compound & space group & system & method & energy of formation [eV/atom] \\
\hline
Tl$_{2}$Cu$_{2}$SnS$_{4}$ & Ibam & - & HSEsol & -0.40 \\
YInTe3 & R3m & - & r2SCAN & -1.06 \\
Co$_{9}$GaB$_{8}$ & Cmcm & spin polarization neglected & r2SCAN & -0.13 \\
Ca$_{11}$Mg(O$_{2}$)$_{6}$F$_{12}$ & P1 & - & r2SCAN & -3.15 \\
Sr$_{3}$Te$_{4}$ & C2/m & - & r2SCAN+rVV10 & -1.63 \\
Te$_{5}$O$_{4}$F$_{22}$ & I4$_{1}$/a & - & r2SCAN+rVV10 & -2.01 \\
BaIr3Ge2 & P6/mmm & - & r2SCAN & -0.50 \\
CaAg$_{2}$Bi$_{2}$ & Cmcm & - & r2SCAN & -0.33 \\
Sc$_{3}$HgO & Pm$\bar{3}$m & - & r2SCAN & -1.63 \\
wurtz-stannite Ag$_{2}$HgGeS$_{4}$ & - & - & HSE06 & -0.32 \\
La$_{4}$ThBi$_{5}$ & I4/m & - & r2SCAN+rVV10 & -1.21 \\
silver indium tungstate & P2/c & - & r2SCAN+rVV10 & -2.02 \\
ZrTi$_{2}$O$_{6}$ & C2/m & - & r2SCAN & -3.41 \\
Sr$_{3}$Pd$_{2}$Ga$_{9}$ & Immm & - & r2SCAN+rVV10 & -0.57 \\
FeBe$_{12}$ & I4/mmm & - & PBEsol & -0.04 \\
AlGePo & R-3m & - & r2SCAN & -0.20 \\
Ti6Sn2N & P-3m1 & - & r2SCAN & -0.77 \\
Li$_{12}$Fe$_{4}$SbO$_{3}$(HPO$_{4}$)$_{3}$(PO$_{4}$)$_{4}$(OH) & P1 & - & r2SCAN+U & -2.24 \\
InWO$_{4}$ & P$\bar{1}$ & - & PBEsol & -1.89 \\
Ag$_{6}$PdF$_{12}$ & R$\bar{3}$ & - & r2SCAN & -1.35 \\
K$_{3}$Ag$_{3}$As$_{2}$ & R$\bar{3}$m & - & r2SCAN+rVV10 & -0.43 \\
YSbSe$_{3}$ & R3m & - & r2SCAN+D4 & -1.19 \\
ScZr$_{3}$Sb$_{2}$ & I4mm & - & r2SCAN & -0.79 \\
Ba8GaRh7F40 & P-1 & - & r2SCAN & -2.92 \\
HoBi$_{7}$Zn$_{16}$V$_{8}$O$_{48}$ & P1 & - & r2SCAN & -2.00 \\
K$_{3}$NpO$_{4}$(O$_{2}$) & P2$_{1}$/c & - & r2SCAN & -2.15 \\
Y$_{6}$PdTe$_{2}$ & Pnma & - & r2SCAN+rVV10 & -0.93 \\
vanadium & Im$\bar{3}$m & - & PBEsol & 0.00 \\
SrAgO2 & C2/m & - & r2SCAN & -1.66 \\
Lu(SeO3)F & P-1 & no spin & r2SCAN & -2.54 \\
HfAu$_{3}$ & Pmmn & - & r2SCAN & -0.51 \\
Na$_{6}$PdSn$_{2}$ & R$\bar{3}$m & - & r2SCAN & -0.23 \\